Calculated properties

When the B2C2Er(102) surface (P4/mbm) is calculated with r²SCAN, the surface energy is 1.95 J/m2.